Calculated properties

## adsorbate-free Ir(111), surface Ir atom (bonded to H and 9 Ir, and to C of the adsorbate; level with the adsorbate-free surface's top heavy atom; one of 2 alike) beside reacted SiMe3(NHSiMe3) (split into C4H13NSi2 (on Ir) and 2 × CH3 (on Ir)), coverage 0.98 per nm²
PBEsol ΔSCF on r2SCAN+rVV10 geometries results
remark: its lab check passed, but had no case like this; other products may be lower
Ir 4f7/2 BE (vs. E_F, one-point calibration to experiment): 60.83 eV
Ir 4f7/2 relative binding energy (substrate line set to zero): 0.02 eV